Computed values

[RPBE//rev-vdW-DF2] the reaction MoO(acac)2(OH)* → MoO(acac)2* + OH* on Mo(110), acac: acetylacetonate (remark: this method puts whole depositions too far uphill): ΔE_r (each adsorbed species calculated separately) = -0.69 eV
[r2SCAN+rVV10//rev-vdW-DF2] dissociation of adsorbed CH3C(CH)NH2 into adsorbed CH3C(CH)NH and H on the Al/Ni-terminated NiAl(110) surface (remark: not checked against measurements): ΔE_r (each adsorbed species calculated separately) = -0.37 eV
[r2SCAN+rVV10//rev-vdW-DF2] dissociation of adsorbed CH2CHC into adsorbed CHCHC and H on Ir(211) (remark: not checked against measurements): ΔE_r (each adsorbed species calculated separately) = -0.76 eV
[rev-vdW-DF2//r2SCAN+rVV10] methylated amorphous SiO2 (a model of SiOCH), with 2.8 Si-CH3 and 1.4 OH per nm², reaction [C5H9O2]* + Ru(tmm)(CO)3 → [C5H9O2]Ru(tmm)(CO)2* + CO (Ru(tmm)(CO)3 = tricarbonyl(trimethylenemethane)ruthenium) at a full inhibitor layer of pivalic acid (bound by tBuCOOH + OH* → C5H9O2* + H2O; 0.7 per nm²), 1.45 nm² cell (remark: not checked against measurements; one patch of a glass that a learned potential made; the slab may have a lower form): reaction energy from the separated reactants to the adsorbed products = 1.48 eV, E(separated products) − E(separated reactants) = 1.48 eV
[rev-vdW-DF2//r2SCAN+rVV10] OH-terminated a-WO3 (4.1 OH/nm²) as a model for tungsten native oxide, reaction O-H* + Ru(tmm)(CO)3 → O-Ru(CO)3(tmm·H)* (Ru(tmm)(CO)3 = tricarbonyl(trimethylenemethane)ruthenium) at a full inhibitor layer of acetic acid (bound by AcOH + OH* → C2H3O2* + H2O; 3.4 per nm²), less one molecule per cell,, 1.46 nm² surface unit cell (remark: not checked against measurements; one patch of a glass that a learned potential made): reaction energy from the separated reactants to the adsorbed products = -0.50 eV
[r2SCAN+rVV10] bare Ru(0001) surface, reaction Hf(NMe2)4 → Hf(NMe2)3* + NMe2* (Hf(NMe2)4 = tetrakis(dimethylamido)hafnium) at a full inhibitor layer of N,N-dimethylaniline (bound by PhNMe2 → C8H10N* + ½ H2; 1.9 per nm²), 1.57 nm² surface unit cell (remark: not checked against measurements; the inhibitors move aside, over an unknown barrier): reaction energy from the separated reactants to the adsorbed products = 0.02 eV
[r2SCAN+rVV10//rev-vdW-DF2] Mo(NH2)Cl2* → Mo(NH)Cl2* + H* on the Mo/N-terminated β-Mo2N(001) surface (remark: this method puts whole depositions too far uphill): ΔE_r (each adsorbed species calculated separately) = 0.08 eV
[optB88-vdW//rev-vdW-DF2] reaction Rh(CH2CHCHCH2)(Cp)* + O* → Rh(Cp)* + CH2CHCHCH2O* on Rh(111) (remark: this method puts whole depositions too far uphill): ΔE_r (each adsorbed species calculated separately) = 0.00 eV